Calculated properties

Formula & Space group & System & Theory & Remark & Surface energy [J/m²] \\
\hline
RaPrCuS3 & Pnma & (013) surface & r2SCAN+rVV10 & - & 0.77 \\
ordered Ga$_{0.5}$Al$_{0.5}$P & I$\bar{4}$2d & (102)-oriented surface & DFT-r2SCAN & - & 0.98 \\
Cu2CdTiSe4 & Pmn21 & (120) surface & DFT-r2SCAN & - & 0.24 \\
Tl$_{2}$PdAs$_{2}$Se$_{5}$ & C2/c & (201)-oriented surface & r2SCAN+rVV10 & may be polar & 0.36 \\
Gd$_{2}$AlSbO$_{7}$ & Imma & (301)-oriented surface & DFT-r2SCAN & may be polar & 1.27 \\
CoFe$_{2}$Te$_{3}$ & Imm2 & (130)-oriented surface & DFT-r2SCAN & - & 0.42 \\
NiCu$_{3}$Be$_{4}$ & I4/mmm & (114)-oriented surface, no spin & DFT-r2SCAN & - & 2.03 \\
Y$_{2}$VO$_{5}$ & Pnma & (103)-oriented surface & DFT-r2SCAN & - & 1.16 \\
Si$_{2}$O$_{3}$(CN$_{2}$) & R32 & (11$\bar{2}$0)-oriented surface & r2SCAN+rVV10 & may be polar & 1.17 \\
ErGa$_{3}$ & Pm$\bar{3}$m & (111)-oriented surface & DFT-r2SCAN & - & 0.95 \\
Au$_{3}$Ge$_{5}$P$_{6}$ & I$\bar{4}$3m & (111)-oriented surface & r2SCAN+rVV10 & may be polar & 0.99 \\
Na$_{4}$Pb$_{2}$Sb$_{2}$IBr & R3m & (0001)-oriented surface & r2SCAN+rVV10 & may be polar & 0.42 \\
Ni$_{5}$PdS$_{4}$ & C2 & (210)-oriented surface, no spin & DFT-r2SCAN & - & 0.90 \\
LiLuMo$_{3}$O$_{8}$ & P6$_{3}$mc & (10$\bar{1}$1)-oriented surface & DFT-r2SCAN & may be polar & 1.79 \\
Ti$_{2}$Ni & Fd$\bar{3}$m & (111)-oriented surface & DFT-r2SCAN & - & 2.15 \\
Al$_{6}$WO$_{12}$ & P1 & (01$\bar{1}$)-oriented surface & DFT-r2SCAN & may be polar & 1.85 \\
Mg6SiO8 & Fm-3m & (311) surface & DFT-r2SCAN & may be polar & 2.23 \\
ZnGaAl$_{2}$ & P4/mmm & (311)-oriented surface & r2SCAN+rVV10 & - & 0.98 \\
LiTi3S4 & P-3m1 & (10-12) surface & DFT-r2SCAN & - & 0.78 \\
Hg$_{2}$GeSe$_{4}$ & Fddd & (101)-oriented surface & r2SCAN+rVV10 & - & 0.17 \\
MnV5Cl12 & C2/m & (023) surface & r2SCAN+U+rVV10 & - & 0.46 \\
Mn$_{3}$Ni$_{2}$Zn & P$\bar{3}$m1 & (11$\bar{2}$0)-oriented surface & DFT-r2SCAN & - & 1.78 \\
covellite CuS & P63/mmc & (11-20) surface & DFT-r2SCAN & - & 0.48 \\
Sc$_{3}$B$_{3}$N & C2/m & (201)-oriented surface & DFT-PBEsol & - & 2.01 \\
HfTa2Sb & P42/mmc & (101) surface & r2SCAN+rVV10 & - & 1.91 \\
LiIn$_{2}$GaAs$_{2}$Se$_{2}$ & P$\bar{4}$m2 & (001)-oriented surface & r2SCAN+rVV10 & - & 0.49 \\
TiAuTl & F$\bar{4}$3m & (211)-oriented surface & DFT-r2SCAN & may be polar & 1.17 \\
Ba$_{3}$SiO & I4/mcm & (100)-oriented surface & DFT-r2SCAN & - & 0.47 \\
Ga$_{2}$Ge$_{2}$Se & I4$_{1}$/amd & (215)-oriented surface & DFT-r2SCAN & - & 0.74 \\
rhombohedral aluminum fluoride & - & (01$\bar{1}$2)-oriented surface & DFT-r2SCAN & may be polar & 2.73 \\
ScRh$_{2}$In & P6$_{3}$/mmc & (0001)-oriented surface & DFT-r2SCAN & - & 1.22 \\
Li4Al8Nb3VN16 & P21 & (10-2) surface & DFT-r2SCAN & perhaps lowered by a distortion & 1.80 \\